Simulation summary

Ba4GeO6 (R-3c) / r2SCAN meta-GGA / ρ 6.29 g/cc / energy relative to competing phases 143 meV atom⁻¹ / E_coh 5.22 eV/atom
CaBi2O6 (P-31m) / r2SCAN meta-GGA / ρ 6.94 g/cc / energy relative to competing phases 28 meV atom⁻¹ / E_coh 4.11 eV/atom
tetragonal HfPt5Si (No. 123) / r2SCAN meta-GGA / ρ 17.79 g/cc / energy relative to competing phases -28 meV atom⁻¹ / E_coh 6.67 eV/atom / DOS(EF) 0.14 per eV per atom
hexagonal La2Lu3MoSb2Y (No. 187) / r2SCAN meta-GGA / ρ 7.93 g/cc / energy relative to competing phases 24 meV atom⁻¹ / E_coh 4.63 eV/atom / DOS(EF) 0.50 per eV per atom
orthorhombic N4SiSnZn2 (No. 33) / r2SCAN+rVV10 / ρ 5.92 g/cc / energy relative to competing phases 11 meV atom⁻¹ / E_coh 4.43 eV/atom
monoclinic AsTe2 (No. 5) / r2SCAN+rVV10 / ρ 5.77 g/cc / energy relative to competing phases 48 meV atom⁻¹ / E_coh 2.63 eV/atom
cubic InPt (No. 198) / r2SCAN meta-GGA / ρ 14.32 g/cc / energy relative to competing phases 98 meV atom⁻¹ / E_coh 4.57 eV/atom / DOS(EF) 0.28 per eV per atom
tetragonal GaSe27Ta52 (No. 79) / r2SCAN+D4 / ρ 9.73 g/cc / energy relative to competing phases 73 meV atom⁻¹ / DOS(EF) 0.63 per eV per atom